{"formula": "CaCrRh₂", "sg": "P4/mmm", "case": "external pressure of 12 GPa", "xc": "OFR2", "V/N [Å³ per atom]": 15}